Calculated properties

gas-phase dissociative electron attachment e⁻ + Al(SiMe3)Cl → Al(SiMe3) + Cl⁻
functional: PBE0-D3(BJ)//ωB97X-D3(BJ)
remark: not checked against measurements
thermodynamic energy threshold E<sub>thr</sub> at 0 K: 0.64 eV

(101) surface of α-cristobalite SiO<sub>2</sub> with 4.9 Q³ silanols/nm², band of the umbrella of CH3 bonded to O (2 modes per cell) at the reacting site after the step O-H* + SiPh(OMe)3 → O-SiPh(OMe)2* + MeOH, simulation cell of 1.6 nm²
functional: PBEsol
remark: not checked against measurements; the product may have lower forms
per-cell infrared absorption intensity for light polarized normal to the surface: 4.4 km/mol

the aqueous cleavage of the Si-N bond of Si(NHSiH3)2F-NHSiH3 (a cluster model of silicon nitride) by H2F3⁻, 3 further explicit waters, etchant at 1 mol/L, associative path
functional: ωB97M-V/SMD//B3LYP-D4
remark: this method missed its lab check
ΔE(TS3, Si–N cleavage) relative to isolated reactants: -66.2 kJ/mol
relative electronic energy of the product complex (separated reactants set to zero): -135.2 kJ/mol

[VOCl<sub>2</sub>(OH)(H<sub>2</sub>O)<sub>2</sub>] in water, six-coordinate, distorted octahedral, singlet spin state
functional: ωB97M-V/SMD//B3LYP-D4 with no outer waters
V-Cl bond order (Wiberg): 0.65
V–O(oxo) WBI: 2.16
vanadium–hydroxo Wiberg bond order (WBO): 1.11
lowest V–O(H2O) WBI: 0.14
largest Wiberg index between vanadium and any aqua ligand: 0.27

the reaction CH3CCCCH* + O* → CH2CCCCH* + OH* on Mo(110)
functional: optB88-vdW//rev-vdW-DF2
remark: not checked against measurements
ΔE<sub>rxn</sub> (species adsorbed separately): 1.18 eV

clean TiN(100), inhibitor layer of 1,3-dimethylimidazol-2-ylidene (bound by IMe → C5H7N2* + ½ H2), supercell area of 1.78 nm²
functional: rev-vdW-DF2//r²SCAN+rVV10
remark: r2SCAN+rVV10 missed its lab check on layers' densities and losses
coverage-dependent reaction energy per added molecule (0 to 0.6 molecules per nm²): -1.22 eV
coverage-dependent reaction energy per added molecule (0.6 to 1.1 molecules per nm²): -1.35 eV
coverage-dependent reaction energy per added molecule (1.1 to 1.7 molecules per nm²): -1.37 eV
coverage-dependent reaction energy per added molecule (1.7 to 2.2 molecules per nm²): -1.38 eV
coverage-dependent reaction energy per added molecule (2.2 to 2.8 molecules per nm²): -1.40 eV
coverage-dependent reaction energy per added molecule (2.8 to 3.4 molecules per nm²): -1.10 eV

gaseous SrBr2⁺, doublet, cation of: strontium dibromide
functional: ωB97X-D3(BJ)
zero-point vibrational energy (ZPVE): 0.035 eV

HfF<sub>4</sub> in the amorphous phase, reaction Hf(acac)* + F* + Hacac(g) → Hf(acac)2* + HF(g) at a top Hf atom (originally bonded to 6 F), cell area 1.39 nm²
functional: rev-vdW-DF2//r²SCAN+rVV10
remark: not checked against measurements; a state may be metastable; one site of one small amorphous model
ligand-uptake reaction energy: -0.08 eV

a-HfO<sub>2</sub> with a surface OH coverage of 6.7 per nm², reaction O-H* + AlMe2(OiPr) → O-AlMe(OiPr)* + CH4 (AlMe2(OiPr) = isopropoxodimethylaluminium), in-plane cell area 1.19 nm², pressure of the gas 10 Pa
functional: transition-state theory on rev-vdW-DF2//r²SCAN+rVV10
remark: this method missed its lab check on sticking probabilities; includes a rearrangement of the surface; one patch of a glass that a learned potential made; with estimated vibrations
log10 of the site-normalized net reaction rate in s⁻¹ at 150 °C, with competing channels neglected: 3.8
log10 of the site-normalized net reaction rate in s⁻¹ at 250 °C, with competing channels neglected: 4.3
log10 of the site-normalized net reaction rate in s⁻¹ at 350 °C, with competing channels neglected: 4.3
log10 of the site-normalized net reaction rate in s⁻¹ at 450 °C, with competing channels neglected: 4.3

3R-molybdenum(IV) sulfide (R3m, No. 160), Cl<sub>S</sub>, substitutional site 3a, coordination number 3 with Mo ligands, mean bond length at the site 2.40 Å
functional: r²SCAN+rVV10 with HSE06 band edges
remark: this method missed its lab check on levels
zero-phonon transition energy for hole capture by the q = 0 defect: 0.96 eV

reaction 2 Ni(iPr-dad)2(g) + 2 SiHCl3(g) → Ni2Si(s) + 2 iPr-dad(g) + SiCl4(g) + 2 CH3CHCH2(g) + 2 CH2CCH2(g) + 4 HCN(g) + 4 H2(g) + 2 HCl(g), iPr-dad: 1,4-diisopropyl-1,4-diazabutadiene
functional: ωB97M-V with measured sublimation enthalpies and rev-vdW-DF2's formation energy of the solid
remark: this method missed its lab check
reaction enthalpy at 298 K: 9.81 eV

monoclinic Al<sub>7</sub>BN<sub>8</sub> (Cm, No. 8), In<sub>Al</sub>, alloy with ordered site occupancy, 4b crystallographic site with 4 adjacent nitrogen atoms, 1.90 Å away on average
functional: G0W0@r²SCAN + r²SCAN relaxation energies
remark: the carriers may be the host's own; a charge may not be stable; the host's gap may be too narrow; not converged with the cell's size; not checked against measurements
ε(0/-) − E<sub>v</sub>: 5.26 eV

dissociative electron attachment to gas-phase IrS yielding S⁻ and Ir
functional: B2GP-PLYP-D3(BJ)//ωB97X-D3(BJ)
remark: not checked against measurements; includes a large, rough spin-orbit shift
thermodynamic energy threshold E<sub>thr</sub> at 0 K: 2.33 eV

bcc tungsten (110) junction containing 15.8 oxygen atoms per square nanometre at the interface, bottom-to-top order, close-packed directions parallel
functional: LAK + Landauer transport
remark: the same calculation in r2SCAN missed its lab check on sharp joins of pure metals; an idealized interface
AR: 5.91 fΩ m²
mean electron reflectance: 80.5 %
G/A (Landauer): 0.1361 ×10¹⁵ S/m²

transfer of one nitrogen atom from adsorbed MoNCl to the Mo/N-terminated β-Mo<sub>2</sub>N(001) surface to leave adsorbed MoCl
functional: r²SCAN+rVV10//rev-vdW-DF2
remark: this method puts whole depositions too far uphill
ΔE<sub>rxn</sub> (species adsorbed separately): 0.59 eV

the aqueous cleavage of the Si-N bond of Si(NH2)(OH)2-NHSiH3 (a cluster model of silicon nitride) by acid hydrolysis with H3O⁺, 3 further explicit waters, etchant at 1 mol/L, associative path
functional: ωB97M-V/SMD//B3LYP-D4
remark: this method missed its lab check
relative electronic energy of intermediate 3 (adduct, separated reactants as zero): -128.1 kJ/mol
E<sub>el</sub>(TS4, Si–N cleavage) − E<sub>el</sub>(separated reactants): -99.3 kJ/mol
relative electronic energy of the product complex (separated reactants set to zero): -142.0 kJ/mol

gaseous GeH3(SH), name: (sulfanyl)germane
functional: r²SCAN-D4//ωB97X-D3(BJ)
remark: not checked against measurements; the ion is at best metastable
electron affinity E(optimized neutral) − E(optimized anion): 0.02 eV
anion VDE: 1.55 eV

gaseous TiBr2, name: titanium dibromide
functional: r²SCAN-D4//ωB97X-D3(BJ)
remark: the singlet is spin-contaminated, so the true gap is probably about twice this
triplet-to-singlet electronic energy change: 0.47 eV

InGaZnO<sub>4</sub> (amorphous, quench rate = 3 K/ps), O atom (bonded to 1 In, 1 Ga and 1 Zn; 3.48 Å from the defect) at interstitial H (charge +1; as a hydroxyl; nearest metals Zn at 2.4 Å, In at 2.7 Å, Zn at 2.9 Å, Ga at 3.0 Å and Zn at 3.0 Å)
functional: HSE06 on r²SCAN geometries
remark: such values missed their lab check; a learned potential made the glass; includes a lasting rearrangement of the glass
¹⁷O quadrupolar coupling constant C_Q: 5.33 MHz

H/Ge(001)-(2×1), reaction GeH4(g) + H* → GeH3* + H2(g) (exchange with a surface group; the molecule's Ge atom gives one of its own H atoms to the leaving group, and takes the surface's) at a surface Ge atom, surface supercell of 2.56 nm²
functional: ωB97M-V//r²SCAN+rVV10
remark: not checked against measurements; a lower path may exist
activation energy from the adsorbed state: 2.26 eV
apparent activation energy (TS relative to the separated reactants): 1.97 eV
energy barrier of the reverse surface reaction, from adsorbed products: 2.46 eV
E<sub>a</sub>,overall incl. desorption (largest energy increase from any state to a later one): 2.26 eV

Si(100)(2×1) with two H atoms per dimer (one on each Si), etch step (*Si)2(*SiH)SiBr + H2O(g) → (*Si)2SiBr(OH) + *SiH2 (H2O breaking the Si-Si dimer bond), in-plane cell area of 1.18 nm²
functional: transition-state theory on HSE06-D3(BJ)//r²SCAN+rVV10 with a ωB97M-V cluster correction
remark: r2SCAN+rVV10 missed its lab check on barriers
log10 of the elementary-step rate per free surface site in s⁻¹ from the gas at p = 1 Torr and T = 25 °C: -18.7
log10 of the elementary-step rate per free surface site in s⁻¹ from the gas at p = 1 Torr and T = 250 °C: -9.8
log10 of the elementary-step rate per free surface site in s⁻¹ from the gas at p = 1 Torr and T = 600 °C: -4.8
base-10 logarithm of the first-order rate constant in s⁻¹ for reaction of the adsorbed reactant at 25 °C: -12.7
base-10 logarithm of the first-order rate constant in s⁻¹ for reaction of the adsorbed reactant at 250 °C: -2.4

5-layer stack of WSe2 in AbA CaC AbA BcB CbC stacking, stacking sequence read from the bottom up, capital letters denote anions
functional: LDA
remark: not checked against measurements
valence band edge E<sub>v</sub> relative to the vacuum above the top surface: -5.109 eV
conduction band minimum relative to the top vacuum level: -4.157 eV

bare copper(111), (cyclopentadienyl)tris(dimethylamido)hafnium adsorbed on a full inhibitor layer of 2,2,6,6-tetramethyl-3,5-heptanedione (enol) (bound by Hthd → C11H19O2* + ½ H2; 1.3 per nm²), in-plane cell area 1.48 nm², pressure of the gas 10 Pa
functional: transition-state theory on r²SCAN+rVV10
remark: not checked against measurements; the inhibitors move aside, over an unknown barrier; with estimated vibrations
common logarithm of the fraction of sites occupied by the intact molecule at equilibrium at 250 °C, disregarding reactions: -6.8

polar orthorhombic (space group No. 29) ZrO<sub>2</sub> co-substituted with La (6.25% of cation sites) and Ge (3.12% of cation sites) plus compensating O-site vacancies (1.56% of O sites), zero stress, one Zr<sub>29</sub>La<sub>2</sub>GeO<sub>63</sub> SQS supercell, best unconstrained minimum-energy path found for switching 32 f.u.
functional: r2SCAN
remark: not checked against measurements; its saddle is one of uniform reversal
barrier height for polarization switching: 20.4 meV per formula unit

free-standing (100) film of 6 cation layers cut from body-centred tetragonal (P42/mnm) AlN, clean slab, indexed to a 5.3 × 5.3 × 3.1 Å bulk cell
functional: HSE06 on r²SCAN+rVV10 geometries
remark: not checked against measurements; the k-mesh can miss a band edge
IP (average of both sides): 6.32 eV
E<sub>ea</sub> averaged over the two sides: 1.88 eV
computed band gap (counting any surface states): 4.44 eV

the gas-phase dissociative electron attachment e⁻ + SiMeCl3 → SiCl3 + CH3⁻
functional: B2GP-PLYP-D3(BJ)//ωB97X-D3(BJ)
remark: not checked against measurements
thermodynamic energy threshold E<sub>thr</sub> at 0 K: 3.97 eV

NH<sub>2</sub>OH-induced Ta-O bond rupture in the TaO(OH)<sub>2</sub>-OTaO(OH)<sub>2</sub> cluster model of Ta<sub>2</sub>O<sub>5</sub> in aqueous media with the reagent's O as the donor atom, pathway other than the lowest located, new ligand first coordinates at the metal center, 3 additional waters treated explicitly, 1 molar etchant
functional: ωB97M-V/C-PCM//B3LYP-D4
remark: this method missed its lab check; the metal has fewer neighbors than in many solids, so may react far more easily than its film; the metal may hold too few waters; ωB97M-V's barriers on metals are below measured ones; forms with a further bridge, which can be much lower, were left out
ΔG‡ at 25 °C (maximum rise in G from the reactants or any prior minimum): 76.9 kJ/mol

transition state for diffusion of H into the Al-terminated γ-TiAl(110) surface, indices of the four-atom cell, 1.5 H atoms/nm², between its most stable site up to 2.15 Å deep and that 2.15 to 4.3 Å deep
functional: rev-vdW-DF2
greatest distance moved by a host atom: 0.15 angstrom
host strain energy E<sub>strain</sub>: 0.14 eV

dissociation of Se(CF<sub>3</sub>)Cl into Se(CF<sub>3</sub>) and Cl in the gas phase
functional: ωB97M-V//ωB97X-D3(BJ)
remark: not checked against measurements
BDE at 0 K: 2.58 eV

hydrogen-free a-SiOC containing 9 at.% carbon (Si<sub>42</sub>C<sub>10</sub>O<sub>64</sub> cell), reaction Si-O + HCl → Si-Cl + H-O of one molecule with one Si-O bond, attack at Si bearing 3 O and 1 C, leaving O attached to 2 Si with a bond angle of 125°, at one 1.68 Å bond selected for a low-energy product
functional: r²SCAN on r²SCAN+rVV10 geometries
remark: the same calculation in r2SCAN+rVV10 missed its lab check on reaction energies; the glass is a bond-switching model
reaction energy relative to the gas-phase molecule and the pristine glass (negative = exothermic): -0.79 eV

orthorhombic rhodium monosilicide (Pnma, No. 62), free-standing [001] nanowire (d = 0.62 nm), 14-atom Rh<sub>7</sub>Si<sub>7</sub> repeat unit
functional: PBEsol on rescaled r²SCAN geometries
remark: not checked against measurements
per-atom excess energy E<sub>exc</sub> vs. bulk (0 K): 1.298 eV atom⁻¹
surface excess energy based on nominal area at 0 K: 2.37 J/m²

an O vacancy with added F near the interface of amorphous Al2O3 on amorphous InGaZn4O7, 0.1 Å into the amorphous Al2O3 from interface 1
functional: HISS
remark: one site in one model; a nearby site is lower; a lower state of another sort isn't counted; a lower structure may be missing; not checked against measurements
dissociation energy for release of a free F atom, E<sub>F</sub> = E<sub>VBM</sub> of a-InGaZn<sub>4</sub>O<sub>7</sub>: 3.04 eV
detachment energy of fluorine as a free atom when the Fermi level lies at midgap of amorphous InGaZn<sub>4</sub>O<sub>7</sub>: 4.74 eV